Computed values

revTPSS gives TiMoSi4 (Amm2) a calculated VBM–CBM gap of 0.00 eV.

DFT-PBEsol predicts that zincblende Si<sub>0.5</sub>Ge<sub>0.5</sub> (-1.5% isotropic strain within the (001) plane) has a density ρ of 4.013 g cm⁻³, a mean nearest-neighbour distance of 2.384 Å, a minimum first-shell coordination distance d<sub>min</sub> of Si of 2.384 Å, a maximum first-shell Si–neighbour separation r<sub>max</sub> of 2.384 Å and a perpendicular strain ε<sub>⊥</sub> along the (001) normal of 1.128 %.